Simulation summary

the Σ3 (774)/(558)[1-10] asymmetric tilt grain boundary in bcc Ta
functional: r2SCAN
remark: not checked against measurements
work of cleaving the perfect crystal on the boundary's planes: 5.84 J/m²